DFT results

Within r2SCAN+rVV10, Rb2MgPa2Te6 [C2/m] is found to have an electrons per atom (filled shells, Rb 4p) of 6.0, a band centre from the valence band top (filled shells, Rb 4p) of -11.89 eV, an electrons per atom (filled shells, Pa 6d) of 2.5, an electrons per atom (filled shells, Pa 5f) of 1.8, a band centre from the valence band top (filled shells, Pa 5f) of -0.68 eV and an electrons per atom (filled shells, Te 5s) of 1.7.

κ-Hf9W4Fe was studied in r²SCAN, where its electrons per atom (filled shells, Hf 5d) equals 3.0, its band centre from the Fermi level (filled shells, Hf 5d) equals -1.66 eV, its electrons per atom (filled shells, W 5d) equals 5.0, its band centre from the Fermi level (filled shells, W 5d) equals -2.10 eV, its electrons per atom (filled shells, Fe 3d) equals 6.9 and its band centre from the Fermi level (filled shells, Fe 3d) equals -1.86 eV.

La2Ru2Zn15 [R-3m] was studied in r²SCAN, where its electrons per atom (filled shells, La 5d) equals 3.1, its band centre from the Fermi level (filled shells, La 5d) equals -2.05 eV, its electrons per atom (filled shells, La 4f) equals 0.2, its band centre from the Fermi level (filled shells, La 4f) equals -1.48 eV, its electrons per atom (filled shells, Ru 4d) equals 7.8 and its band centre from the Fermi level (filled shells, Ru 4d) equals -2.01 eV.

Within r²SCAN, MgAuIn [P-62m] is found to have an electrons per atom (filled shells, Au 5d) of 9.7, a band centre from the Fermi level (filled shells, Au 5d) of -5.21 eV, an electrons per atom (filled shells, In 5s) of 1.5, a band centre from the Fermi level (filled shells, In 5s) of -5.81 eV, an electrons per atom (filled shells, In 5p) of 2.8 and a band centre from the Fermi level (filled shells, In 5p) of -3.35 eV.